Within DFT (PBEsol), tetragonal ScRuSb (space group #139) is found to have an E_f of -0.7 eV/atom.
rhombohedral Tl5Se3 (space group #166) was studied in r2SCAN meta-GGA, where its E_f equals -0.4 eV/atom.